First-principles data

Crystal; Space group; System; Method; Surface energy σ [J/m2]
CuRbO₂(1 0 0); C2/c; 15.9 Å film; r²SCAN; 0.53
IrB(1 0 0); Cmcm; 4.0 Å film; r²SCAN+SOC; 2.61
MgPbSnSe3; P3m1; (11-20) surface, 10.3 Å film; GGA-PBEsol; 0.47
LaCa₂SbO₆(0 0 1); P2₁/c; 4.1 Å film; r²SCAN; 1.54